monoclinic HfO2, Ba–Cu complex (Ba_Hf–Cu_i), charge 0, spin 1/2, about C1 symmetry, nucleus: Ba with 7 O at 2.35 to 2.62 Å, part of the defect, 3.13 Å from the atom with the most spin
functional: HSE06
remark: the isotropic part lacks core polarization
principal ¹³⁷Ba hyperfine value (smallest in size): -2.96 MHz
principal ¹³⁷Ba hyperfine value (middle in size): -3.55 MHz
principal ¹³⁷Ba hyperfine value (largest in size): -4.00 MHz